ZrZn5Ga [P4/mmm] by HSE06 hybrid DFT → enthalpy of formation -0.02 eV atom⁻¹
Mg2Hg2SSe3 [P3m1] by PET-OMAD-S (machine-learned potential) → lowest optical phonon frequency at Γ (imaginary shown as negative) 17.75 cm⁻¹